Simulation summary

Tl2NiCl5 (I4mm, #107)
functional: MACE-MPA-0 (machine-learned potential)
remark: without LO-TO splitting
top zone-centre optical mode: 314 1/cm

magnesium cyanamide (R-3m, #166), -1% uniaxial deformation along [0001]
functional: PET-OMat-S (machine-learned potential)
average volume per atom: 11.2 A^3/atom